Calculated properties

| compound | space group | functional | remark | energy of mixing ΔE_mix (reference states: Cu3VTe4 and Ag3VTe4, both in space group P-43m) [meV atom⁻¹] |
|---|---|---|---|---|
| Cu2AgVTe4 | P-42m | AM05 | doubtful: the cell and its end members may not have kept one structure | -4.529 |